crystal	case	theory	remark	core-level C 1s binding-energy shift (relative to C bonded to H, 2 C and Ru in gaseous Ru(C6H6)(chd), a mean over 9 such atoms) [eV]	initial-state part of the C 1s shift (relative to C bonded to H, 2 C and Ru in gaseous Ru(C6H6)(chd), a mean over 9 such atoms) [eV]	final-state (screening) part of the C 1s shift (relative to C bonded to H, 2 C and Ru in gaseous Ru(C6H6)(chd), a mean over 9 such atoms) [eV]
dehydrated amorphous SiO<sub>2</sub> surface exposing strained silicon atoms and bearing 1.4 free OH groups per square nanometer	C atom (bonded to H, 2 C and Ru; one of 9 alike) of intact adsorbed (benzene)(1,3-cyclohexadiene)ruthenium, θ = 0.69 nm⁻²	r2SCAN ΔSCF on r2SCAN+rVV10 geometries	not checked against measurements; one small patch, and a learned potential made the glass; the surface is metastable, as it has a lower form	2.11	2.65	-0.54